DFT results

Compound  Symmetry  Case  measured  Method  Remark  Result
CoC₄N₂H₄Br₂  Cmmm, No. 65  keeping the CoC₄N₂H₄Cl₂ lattice  -  HSE  -  highest spin magnetic moment among all atomic sites 0.901 μ_B
MnPdSeS₃  Cm, No. 8  -  -  rSCAN  -  highest spin magnetic moment among all atomic sites 3.176 μ_B
Mn2CoInN  P4/mmm  +2% biaxial strain in the (001) plane  -  sX-LDA  -  highest spin magnetic moment among all atomic sites 4.210 μ_B
MgNiSn2O6  R3  spins alternating (10-10) planes  -  GGA-PBEsol  -  highest spin magnetic moment among all atomic sites 1.561 μ_B; total energy minus that of the run with ferromagnetic starting moments -3.49 meV per Ni atom
MnS₆F₂  C2/m, No. 12  (010) plane strained biaxially by -1.2%  -  r2SCAN+SOC  -  highest spin magnetic moment among all atomic sites 4.548 μ_B; maximum absolute site-resolved orbital moment m_orb 0.000 μ_B
Y₆IrO₁₂  R3̄, No. 148  -  -  optPBE-vdW  -  highest spin magnetic moment among all atomic sites 1.564 μ_B
Ca3Cr2O7  I4/mmm  -  -  HSE  not the ground state  highest spin magnetic moment among all atomic sites 1.720 μ_B
BaSrZrMnO₆  F4̄3m, No. 216  ferromagnetic alignment  -  HSE  -  highest spin magnetic moment among all atomic sites 2.586 μ_B
iron monoarsenide  I4₁md, No. 109  -  FeAs (MnP type, Pnma): ordered moment = 0.51 μB (for Fe, double-helix order)  N12-SX  -  highest spin magnetic moment among all atomic sites 2.089 μ_B
manganese(III) iodide  P6₃/mcm, No. 193  -  -  r2SCAN+rVV10  -  highest spin magnetic moment among all atomic sites 4.051 μ_B
La₂FeTiSe₆  Fm3̄m, No. 225  -  -  r²SCAN  doubtful  highest spin magnetic moment among all atomic sites 3.115 μ_B
Cr3Mg4Al4  Cm  on the lattice of Cr3Al4In4  -  HSE  -  highest spin magnetic moment among all atomic sites 4.033 μ_B
C₃₂H₂₂CuN₈O₄S₄  P1, No. 1  P = 4 GPa  -  B1WC  -  highest spin magnetic moment among all atomic sites 0.378 μ_B
V₂OH₂F₂  C2/c, No. 15  +3.6% [010]/[001] shear strain  -  DFT-LDA  -  highest spin magnetic moment among all atomic sites 1.834 μ_B
Mn₂RuC₆As₆  P3̄1m, No. 162  -  -  r²SCAN  not the ground state  highest spin magnetic moment among all atomic sites 4.276 μ_B
TiFePb  P63/mmc  -  -  optB88-vdW  not the ground state; doubtful  highest spin magnetic moment among all atomic sites 1.460 μ_B
cobaltous oxide  F4̄3m, No. 216  moments aligned ↑↑↓↓  CoO (Fm-3m): ordered moment = 3.8 μB (for Co, bulk)  GGA-PBEsol  doubtful  highest spin magnetic moment among all atomic sites 1.774 μ_B
rubidium trichloromanganate  P4/mbm, No. 127  120° spin spiral  RbMnCl3 (phase not stated): ordered moment = 4.2 μB (for Mn, 4.2 K, from (102) magnetic line, neutron diffraction)  LDA+U  -  highest spin magnetic moment among all atomic sites 4.560 μ_B; relative total energy (ferromagnetic start = 0) -17.00 meV per Mn atom
Na₂InFeO₄  P2/m, No. 10  -  -  HSE  -  highest spin magnetic moment among all atomic sites 4.214 μ_B
ErSeI  Pmmn, No. 59  (001) plane strained biaxially by +1%  -  r2SCAN+D3(BJ)  not the ground state  highest spin magnetic moment among all atomic sites 2.849 μ_B
NdHgPO  R-3m  -  -  BEEF-vdW  -  highest spin magnetic moment among all atomic sites 2.982 μ_B
Mg₂FePN₄  Fmm2, No. 42  -  -  r²SCAN  -  highest spin magnetic moment among all atomic sites 3.834 μ_B
VCrO₂  R3̄m, No. 166  ferromagnetic alignment  -  HSE  -  highest spin magnetic moment among all atomic sites 3.434 μ_B
LiFeI₄  P2/m, No. 10  ferromagnetic  -  HSE03  -  highest spin magnetic moment among all atomic sites 3.889 μ_B